At the DD-PBE0 + transition-state theory with r2SCAN prefactors level, an O vacancy in amorphous Ga-Zn oxide (Ga:Zn = 5:1) (174-atom sample no. 7) (remark: a learned potential made the glass; not checked against measurements) shows an Arrhenius pre-exponential of the diffusivity as log10(D0 in cm²/s), q = +2, T = 100–400 °C of -1.8.
According to HSE06 + transition-state theory with r2SCAN prefactors, V_O defect in amorphous In-Ga oxide, In/Ga = 1/5 (S6 (180-atom structural model)) (remark: a learned potential made the glass; not checked against measurements; corrected for the glass's own relaxation) has an Arrhenius pre-exponential of the diffusivity as log10(D0 in cm²/s), q = +2, T = 100–400 °C of -0.7.
According to HSE06 + transition-state theory with r2SCAN prefactors, H_i defect in amorphous In-Ga-Zn oxide, cation ratio In:Ga:Zn = 2:2:1 (S2 (168-atom structural model)) (remark: a learned potential made the glass; the activation energy is too high, to judge by measurements) has an Arrhenius pre-exponential of the diffusivity as log10(D0 in cm²/s), q = +1, T = 100–400 °C of -0.9.